trigonal HgBe3S2Te2 in P3m1 / HSE06 hybrid DFT / density of states within about 0.2 eV of the Fermi level: 0.147 states/eV per atom
Cu3AgIn in Cm / r²SCAN+D3(BJ)-ATM / density of states within about 0.2 eV of the Fermi level: 0.273 states/eV per atom
Na3BiSe4 in Cmmm / HISS (remark: doubtful) / density of states within about 0.2 eV of the Fermi level: 0.317 states/eV per atom
tetragonal TiZrCu2 in P4mm / HSE06 hybrid DFT / density of states within about 0.2 eV of the Fermi level: 0.493 states/eV per atom / mean Fermi velocity: 4.806 10⁵ m/s / shear modulus (Hill average): 59.90 GPa / Young's modulus (Hill average): 155.1 GPa / elastic constant C11: 181.9 GPa / elastic constant C12: 87.91 GPa
tetragonal Ta2NbVN4 in P4mm / r2SCAN meta-GGA (remark: not the ground state; doubtful) / density of states within about 0.2 eV of the Fermi level: 0.544 states/eV per atom
hexagonal Au3Pd2In in P-6m2 / DFT (PBEsol) / density of states within about 0.2 eV of the Fermi level: 0.397 states/eV per atom
TiRe2Mo in Fm-3m / HSE06 hybrid DFT / density of states within about 0.2 eV of the Fermi level: 0.208 states/eV per atom / mean Fermi velocity: 3.675 10⁵ m/s
hexagonal Y4InAl in P-6m2, in the Sc4InAl lattice / DFT-LDA / density of states within about 0.2 eV of the Fermi level: 1.340 states/eV per atom